harmonic transition-state theory on optB88-vdW//rev-vdW-DF2 predicts that the dissociation of adsorbed CH3C(CH)CH3 into adsorbed CH3C(C)CH3 and H on Ru(10-11) (remark: the same calculation in rev-vdW-DF2 missed its lab check on barriers) has a log₁₀ of the forward rate constant k_f (s⁻¹) at 200 °C of 12.3, a log₁₀ of the forward rate constant k_f (s⁻¹) at 300 °C of 12.5, a log₁₀ of the forward rate constant k_f (s⁻¹) at 400 °C of 12.7 and a log10 of the reverse rate coefficient in s⁻¹ per surface site at 300 °C, for unit coverages of the reacting species of 6.7.
harmonic transition-state theory on RPBE//rev-vdW-DF2 predicts that the dissociation step *Mo(PF3)2 → *Mo(PF3) + *PF3 on the (110) facet of Mo (remark: only an estimate, as no saddle converged) has a log₁₀ of the forward rate constant k_f (s⁻¹) at 200 °C of 7.9, a log₁₀ of the forward rate constant k_f (s⁻¹) at 300 °C of 8.7, a log₁₀ of the forward rate constant k_f (s⁻¹) at 400 °C of 9.3 and a log10 of the reverse rate coefficient in s⁻¹ per surface site at 300 °C, for unit coverages of the reacting species of 11.4.